pristine anatase TiO2(101), ordered monolayer of the phosphonic acid C12H11O3P (R-PO(OH)2 → RPO3H* + H*, R = biphenyl-4-yl, H* on a surface anion), areal density 5.17 nm⁻², 2-molecule supercell | r2SCAN+rVV10 on rev-vdW-DF2 geometries (remark: this kind of calculation missed its lab check; such changes were mostly too negative; not every molecule is bonded to the surface; protons moved, so the layer isn't quite the equation's product) | Φ_coated − Φ_uncoated (step in E_vac at zero band bending): -1.75 eV
bare monoclinic HfO2(-111) substrate, ordered monolayer of the alcohol C8H18O (R-OH → RO* + H*, R = octyl, H* on a surface anion), areal density 2.29 nm⁻², 1-molecule supercell | r2SCAN+rVV10 on rev-vdW-DF2 geometries (remark: this kind of calculation missed its lab check; such changes were mostly too negative) | Φ_coated − Φ_uncoated (step in E_vac at zero band bending): -0.80 eV
bare W(110) surface, ordered monolayer of the thiol C12H26S (R-SH → RS* + ½ H2, R = dodecyl), areal density 3.54 nm⁻², 1-molecule supercell | optB88-vdW on rev-vdW-DF2 geometries (remark: this kind of calculation missed its lab check; such changes were mostly too negative; noisy by about 0.05 eV) | work-function modification Δϕ due to the coating: -1.73 eV
bare Co(0001) surface, ordered monolayer of the thiol C8H18S (R-SH → RS* + ½ H2, R = octyl), areal density 3.81 nm⁻², 1-molecule supercell | optB88-vdW on rev-vdW-DF2 geometries (remark: this kind of calculation missed its lab check; such changes were mostly too negative; noisy by about 0.05 eV) | work-function modification Δϕ due to the coating: -1.86 eV
bare α-Al2O3(0001), ordered monolayer of the sulfonic acid C4H10O3S (R-SO3H → RSO3* + H*, R = butyl, H* on a surface anion), 2.56 molecules per nm², 1 per cell | r2SCAN+rVV10 on rev-vdW-DF2 geometries (remark: this kind of calculation missed its lab check; such changes were mostly too negative) | Φ_coated − Φ_uncoated (step in E_vac at zero band bending): 0.16 eV
bare Cu(100) surface, ordered monolayer of the thiol C6H6S (R-SH → RS* + ½ H2, R = phenyl), areal density 4.51 nm⁻², 2-molecule supercell | rev-vdW-DF2 (remark: this kind of calculation missed its lab check; without the metal adatoms that real thiolates bind; such changes were mostly too negative) | work-function modification Δϕ due to the coating: -1.52 eV
bare monoclinic WO3(001) substrate, ordered monolayer of the carboxylic acid C3H6O2 (R-COOH → RCOO* + H*, R = ethyl, H* on a surface anion), areal density 3.69 nm⁻², 2-molecule supercell | rev-vdW-DF2 (remark: this kind of calculation missed its lab check; such changes were mostly too negative; protons moved, so the layer isn't quite the equation's product) | Φ_coated − Φ_uncoated (step in E_vac at zero band bending): -2.03 eV
(111) face of Si with one Si–H bond per top-layer atom, ordered monolayer of the alkene C12H7F17 (Si-H* + R-CH=CH2 → Si-CH2CH2R*, R = 1H,1H,2H,2H-perfluorodecyl), areal density 2.23 nm⁻², 2-molecule supercell | BEEF-vdW on rev-vdW-DF2 geometries (remark: this kind of calculation missed its lab check; such changes were mostly too negative) | Φ_coated − Φ_uncoated (step in E_vac at zero band bending): -0.11 eV
bare Ru(0001), ordered monolayer of the carboxylic acid C13H26O2 (R-COOH → RCOO* + ½ H2, R = dodecyl), 4.54 molecules per nm², 2 per cell | optB88-vdW on rev-vdW-DF2 geometries (remark: this kind of calculation missed its lab check; such changes were mostly too negative; noisy by about 0.05 eV) | work-function modification Δϕ due to the coating: -1.47 eV
OH-terminated α-quartz SiO2(0001) with 9.7 geminal OH groups per nm², ordered monolayer of the aminosilane C12H29NSi (O-H* + R-SiMe2(NMe2) → O-SiMe2R* + HNMe2, R = octyl), areal density 1.95 nm⁻², 2-molecule supercell | r2SCAN+rVV10 on rev-vdW-DF2 geometries (remark: this kind of calculation missed its lab check; such changes were mostly too negative) | Φ_coated − Φ_uncoated (step in E_vac at zero band bending): -0.91 eV
bare Ag(111), ordered monolayer of the thiol C10H5F17S (R-SH → RS* + ½ H2, R = 1H,1H,2H,2H-perfluorodecyl), 3.47 molecules per nm², 1 per cell | optB88-vdW on rev-vdW-DF2 geometries (remark: this kind of calculation missed its lab check; without the metal adatoms that real thiolates bind; such changes were mostly too negative; noisy by about 0.05 eV) | work-function modification Δϕ due to the coating: 1.06 eV
bare Mo(110) surface, ordered monolayer of the phosphonic acid C12H11O3P (R-PO(OH)2 → RPO3H* + ½ H2, R = biphenyl-4-yl), areal density 4.77 nm⁻², 2-molecule supercell | rev-vdW-DF2 (remark: this kind of calculation missed its lab check; such changes were mostly too negative) | work-function modification Δϕ due to the coating: -2.39 eV